First-principles data

At the PBEsol level, ordered Mg₀.₈Zn₀.₂O (I4/mmm) shows an E_form of -2.5 eV/atom. According to PBE+D3(BJ), a sheet of HfSSe (P3m1) (1 layer) has an E_form of -1.4 eV/atom. According to SCAN, Al₆P₂As₃Sb (Cm) (remark: doubtful: it includes the strain energy of another functional's geometry) has an E_form of -0.5 eV/atom. At the PET-OMat-S (machine-learned potential) level, Sc₂InBN₄ (Cm) shows an E_form of -0.8 eV/atom.